PBEsol ΔSCF on r2SCAN geometries gives a hydrogen interstitial defect (H$_\text{i}$) in indium gallium zinc oxide InGaZnO$_4$ (space group #10) (Ga and Zn ordered in rows, charge +1, atom: Zn with 5 O at 1.93 to 2.26 Å, 2.2 Å from the defect) (remark: such values missed their lab check, which had only other elements) a Zn 2p core-level shift relative to the perfect crystal of 0.62 eV.
LAK ΔSCF on r2SCAN geometries gives a Zn atom (neighbours O at 1.94, 2.05, 2.09, 2.16 and 2.20 Å; nearest metal Zn at 2.75 Å) in amorphous 1:3:6 indium-gallium-zinc oxide (defect-free quenched configuration #2) (remark: not checked against measurements; a learned potential made the glass) a Zn 2p core-level shift (CLS) from the mean Zn binding energy in the pristine film of 0.02 eV.
LAK ΔSCF on r2SCAN geometries gives a Zn atom (with a share of the trapped electrons; neighbours O at 1.97, 1.97 and 2.07 Å; nearest metal Zn at 2.52 Å; 2.16 Å from the defect) at interstitial H (charge -1; as a hydroxyl; nearest metals Zn at 2.2 Å, Zn at 2.4 Å, Zn at 2.4 Å, Zn at 2.4 Å and Zn at 2.4 Å) in amorphous In-Zn-O with In:Zn = 1:3 (remark: not checked against measurements; a learned potential made the glass; it may ionize in a larger cell; metals trap two of the electrons, and in HSE06 such forms are almost never as stable as charge +1; without the cell's charged background, about 0.2 eV higher per unit of positive charge) a Zn 2p core-level shift (CLS) from the mean Zn binding energy in the pristine film of -0.30 eV.
HSE06 ΔSCF on r2SCAN geometries predicts that a Zn atom (neighbours O at 1.93, 1.96, 2.00 and 2.09 Å; nearest metal In at 2.90 Å; 2.22 Å from the defect) at an O vacancy (charge +2; the missing O was bonded to 2 In and 2 Zn; nearest metals Zn at 2.2 Å, Zn at 2.7 Å, In at 2.9 Å, Ga at 3.1 Å and Ga at 3.1 Å) in amorphous 3:1:1 indium-gallium-zinc oxide (remark: not checked against measurements; a learned potential made the glass; without the cell's charged background, about 0.2 eV higher per unit of positive charge) has a Zn 2p core-level shift (CLS) from the mean Zn binding energy in the pristine film of 0.53 eV.
HSE06 ΔSCF on r2SCAN geometries predicts that a Zn atom (neighbours O at 1.93, 2.04 and 2.08 Å; H at 1.58 Å; nearest metal Ga at 2.92 Å; 1.58 Å from the defect) at an O vacancy holding one H (charge -1; as H on metal; the missing O was bonded to 2 Ga and 1 Zn; nearest metals Zn at 1.9 Å, Ga at 2.0 Å, Ga at 2.7 Å, Ga at 3.2 Å and In at 3.4 Å) in amorphous 1:3:2 indium-gallium-zinc oxide (remark: not checked against measurements; a learned potential made the glass; metals trap two of the electrons, and in HSE06 such forms are almost never as stable as charge +1; without the cell's charged background, about 0.2 eV higher per unit of positive charge) has a Zn 2p core-level shift (CLS) from the mean Zn binding energy in the pristine film of 0.05 eV.
LAK ΔSCF on r2SCAN geometries gives a metal with a share of the trapped electrons at an O vacancy (charge 0) in amorphous 2:1:2 indium-gallium-zinc oxide (remark: not checked against measurements; a learned potential made the glass; some sites may ionize in a larger cell) a Zn 2p ⟨ΔE$_b$⟩ over 7 Zn sites (zero at the mean Zn binding energy of the film without defects) of 0.03 eV, a lowest Zn 2p binding energy shift among 7 Zn sites with respect to the Zn average in the defect-free film of -0.27 eV, a Zn 2p chemical shift with respect to the average Zn 2p binding energy in the defect-free film, highest of 7 sites where that atom is zinc of 0.31 eV and a 1σ spread of the Zn 2p core-level binding-energy shift over 7 sites where that atom is Zn of 0.23 eV.
LAK ΔSCF on r2SCAN geometries gives a Zn atom (with a share of the trapped electrons; neighbours O at 1.92, 2.01 and 2.16 Å; nearest metal Ga at 2.39 Å; 2.51 Å from the defect) at interstitial H (charge -1; as a hydroxyl; nearest metals Ga at 2.4 Å, Zn at 2.5 Å, Zn at 2.5 Å, Zn at 2.6 Å and Zn at 3.0 Å) in amorphous Ga-Zn oxide (Ga:Zn = 1:5) (remark: not checked against measurements; a learned potential made the glass; it may ionize in a larger cell; metals trap two of the electrons, and in HSE06 such forms are almost never as stable as charge +1; includes a lasting rearrangement of the glass; without the cell's charged background, about 0.2 eV higher per unit of positive charge) a Zn 2p core-level shift (CLS) from the mean Zn binding energy in the pristine film of -0.24 eV.
r2SCAN ΔSCF gives a Zn atom (neighbours O at 1.95, 2.05 and 2.15 Å; H at 1.56 Å; nearest metal Ga at 3.05 Å; 1.56 Å from the defect) at an O vacancy holding two H (charge 0; as two H on metals; the missing O was bonded to 2 Ga and 2 Zn; nearest metals Ga at 1.9 Å, Zn at 2.3 Å, Zn at 2.7 Å, Zn at 3.0 Å and Ga at 3.0 Å) in amorphous Ga-Zn oxide (Ga:Zn = 1:1) (remark: not checked against measurements; a learned potential made the glass) a Zn 2p core-level shift (CLS) from the mean Zn binding energy in the pristine film of -0.13 eV.
r2SCAN ΔSCF gives a Zn atom (with a share of the trapped electrons; neighbours O at 1.98, 2.00 and 2.13 Å; nearest metal Zn at 2.56 Å; 1.74 Å from the defect) at an O vacancy (charge 0; the missing O was bonded to 4 Zn; nearest metals Zn at 1.7 Å, Zn at 1.9 Å, Zn at 2.1 Å, Zn at 2.8 Å and Zn at 2.9 Å) in amorphous In-Zn oxide (In:Zn = 1:5) (remark: not checked against measurements; a learned potential made the glass; it may ionize in a larger cell) a Zn 2p core-level shift (CLS) from the mean Zn binding energy in the pristine film of -0.34 eV.
HSE06 ΔSCF on r2SCAN geometries predicts that a Zn atom (neighbours O at 1.97, 2.02, 2.12 and 2.17 Å; H at 1.71 Å; nearest metal Ga at 2.74 Å; 1.71 Å from the defect) at interstitial H (charge -1; as H on metal; nearest metals Zn at 1.7 Å, Ga at 1.8 Å, In at 2.6 Å, Ga at 3.2 Å and Zn at 3.2 Å) in amorphous In-Ga-Zn oxide (In:Ga:Zn = 3:1:2) (remark: not checked against measurements; a learned potential made the glass; usually not the lowest form at this charge; without the cell's charged background, about 0.2 eV higher per unit of positive charge) has a Zn 2p core-level shift (CLS) from the mean Zn binding energy in the pristine film of -0.42 eV.
LAK ΔSCF on r2SCAN geometries gives a Zn atom (neighbours O at 1.86, 1.87 and 1.89 Å; nearest metal Zn at 3.18 Å; 2.5 Å from the defect) at interstitial H (charge +1; as a hydroxyl; nearest metals Zn at 2.5 Å, In at 2.6 Å, In at 2.7 Å, In at 2.9 Å and In at 3.2 Å) in amorphous 2:1:1 indium-gallium-zinc oxide (remark: not checked against measurements; a learned potential made the glass; without the cell's charged background, about 0.2 eV higher per unit of positive charge) a Zn 2p core-level shift (CLS) from the mean Zn binding energy in the pristine film of 0.09 eV.
HSE06 ΔSCF on r2SCAN geometries predicts that a Zn atom (neighbours O at 1.90, 1.96, 1.99 and 2.02 Å; nearest metal Zn at 2.83 Å) in amorphous 2:1:3 indium-gallium-zinc oxide (defect-free quenched configuration #2) (remark: not checked against measurements; a learned potential made the glass) has a Zn 2p core-level shift (CLS) from the mean Zn binding energy in the pristine film of 0.03 eV.